Task: estimate the r2SCAN on r2SCAN+rVV10 geometries result for an N atom (in Cl2H2HfN; bonded to 2 H and Hf; accepting an H bond from O) of the adsorbed product of the step O-HfCl3* + NH3 → O-HfCl2(NH2)* + HCl (earlier: HfCl4 binds at O-H and loses Cl as HCl) on (101)-oriented α-cristobalite SiO₂ with a single-silanol surface concentration of 4.9 × 10¹⁴ cm⁻² (at a coverage of 0.61/nm²) (remark: the product may have lower forms).
Answer: Bader charge of N (ground state) -1.41 e, Bader charge of N (with the core hole, counting its charge) -1.27 e and adsorbate's gain of Bader electrons with the core hole (which overstates the charge transfer) 0.17

Q: What does ωB97M-V//ωB97X-D3(BJ) give for gaseous V(SiH3)3 (name: tris(silyl)vanadium)?
A: The ground-state spin multiplicity is 3.

Task: estimate the LAK result for Hf2S (space group P63/mmc) (r2SCAN structure).
Answer: mean Fermi velocity 4.57 ×10⁵ m/s

Q: What does PBE0-D3(BJ)//ωB97X-D3(BJ) give for the gas-phase dissociative ionization e⁻ + AlMe(OtBu) → Al(OtBu) + CH3⁺ + 2 e⁻ (remark: not checked against measurements)?
A: The thermochemical threshold energy at 0 K is 11.45 eV.